{"formula": "β′-ZnAg", "sg": "Pm3̄m, #221", "expt.": "a = 3.156 Å (CsCl type)", "xc": "LDA", "mass density [g/cm3]": 9.844, "average nearest-neighbor distance [Å]": 2.668, "lattice parameter a [Å]": 3.080, "average nearest-neighbor distance at the 8-coordinate Zn site [Å]": 2.668}
{"formula": "Hf4Al2CO", "sg": "P-3m1", "xc": "PBEsol", "mass density [g/cm3]": 10.50, "average nearest-neighbor distance [Å]": 2.409, "lattice parameter a [Å]": 3.191, "c [Å]": 14.28, "average nearest-neighbor distance at the 3-coordinate Hf site [Å]": 2.248}